{"compound": "TiNiSi₂", "space_group": "No. 123", "system": "(110) biaxial strain, ε = -0.75%", "method": "PET-OMAD-S (machine-learned potential)", "V/N [Å3/atom]": 12.2}